pair of neutral Mg and Hf atoms in vacuum, lowest electronic state found, classical scattering, repulsive part of the potential, Hf projectile on a stationary Mg target, lab-frame energy by scalar-relativistic r²SCAN (remark: not checked against measurements) → nuclear stopping power per unit atomic number density at 834 eV 671 eV Å², nuclear stopping power per unit atomic number density at 2503 eV 1170 eV Å², nuclear stopping power per unit atomic number density at 8344 eV 1980 eV Å², nuclear stopping power per unit atomic number density at 25031 eV 2990 eV Å²
pair of neutral Mo and Tc atoms in vacuum, lowest electronic state found, classical scattering, repulsive part of the potential, Tc projectile on a stationary Mo target, lab-frame energy by scalar-relativistic r²SCAN (remark: not checked against measurements) → nuclear stopping power per unit atomic number density at 202 eV 439 eV Å², nuclear stopping power per unit atomic number density at 606 eV 896 eV Å², nuclear stopping power per unit atomic number density at 2020 eV 1770 eV Å², nuclear stopping power per unit atomic number density at 6061 eV 2820 eV Å²
pair of neutral Be and Nb atoms in vacuum, lowest electronic state found, classical scattering, repulsive part of the potential, Nb projectile on a stationary Be target, lab-frame energy by scalar-relativistic r²SCAN (remark: not checked against measurements) → nuclear stopping power per unit atomic number density at 1131 eV 407 eV Å², nuclear stopping power per unit atomic number density at 3393 eV 658 eV Å², nuclear stopping power per unit atomic number density at 11309 eV 965 eV Å², nuclear stopping power per unit atomic number density at 33927 eV 1160 eV Å²
pair of neutral Y and Mo atoms in vacuum, lowest electronic state found, classical scattering, repulsive part of the potential, Mo projectile on a stationary Y target, lab-frame energy by scalar-relativistic r²SCAN (remark: not checked against measurements) → nuclear stopping power per unit atomic number density at 208 eV 482 eV Å², nuclear stopping power per unit atomic number density at 624 eV 946 eV Å², nuclear stopping power per unit atomic number density at 2079 eV 1760 eV Å², nuclear stopping power per unit atomic number density at 6238 eV 2740 eV Å²